Computed values

A Ga atom (neighbours O at 1.83, 1.86 and 1.86 Å; H at 1.63 Å; nearest metal Zn at 2.90 Å; 1.63 Å from the defect) at an O vacancy holding one H (charge +1; as H on metal; the missing O was bonded to 2 In, 1 Ga and 1 Zn; nearest metals Ga at 1.8 Å, In at 2.2 Å, In at 2.3 Å, Zn at 2.4 Å and In at 3.6 Å) in amorphous phase of InGaZnO4 (270 K/ps quench) was studied in LAK on r2SCAN geometries (remark: such values missed their lab check; a learned potential made the glass), where its ⁷¹Ga quadrupole coupling constant (C_Q) equals 14.8 MHz and its ηQ equals 0.58.